Calculated properties

an O4PrSrV(1 1 0) slab [I4mm, no. 107] was studied in r2SCAN meta-GGA (remark: 4f levels left out), where its valence band maximum below the vacuum level equals 3.31 eV.
The (11-1) surface of Li3Zn2SbO6 [C2/m] was studied in r2SCAN meta-GGA, where its valence band maximum below the vacuum level equals 6.35 eV.
Within r²SCAN+rVV10, the (001) surface of ZrOTe [P4/nmm] is found to have a valence band maximum below the vacuum level of 5.48 eV.
a LiS2Tb(0001) slab [R-3m, no. 166] was studied in r2SCAN meta-GGA (remark: 4f levels left out), where its valence band maximum below the vacuum level equals 5.00 eV.